## low-density amorphous InGaZnO4 (5.24 g/cm³), O atom (bonded to 1 In, 1 Ga and 1 Zn at 1.83 to 2.16 Å), quenched sample no. 6, free of defects
HSE06 on r2SCAN geometries results
remark: such values missed their lab check; a learned potential made the glass
NQCC C_Q for ¹⁷O: 5.24 MHz

## gas-phase dissociative ionization e⁻ + AlMe → Al + CH3⁺ + 2 e⁻
ωB97M-V//ωB97X-D3(BJ) results
remark: not checked against measurements
0 K thermochemical threshold energy: 12.86 eV